RPBE + transition-state theory with r²SCAN vibrations run on Pt2Si (I4/mmm), 0.2 at.% excess Pt (remark: the same calculation in r2SCAN missed its lab check on diffusion in compounds; a lower path may exist) finished: Arrhenius activation energy at 300 °C of the net-transport (not tracer) diffusivity of Pt (in the basal plane) = 2.79 eV, log10 of the net-transport (not tracer) diffusivity of Pt in cm²/s at 100 °C (in the basal plane) = -36.6, log10 of the net-transport (not tracer) diffusivity of Pt in cm²/s at 300 °C (in the basal plane) = -23.9, log10 of the net-transport (not tracer) diffusivity of Pt in cm²/s at 400 °C (in the basal plane) = -20.2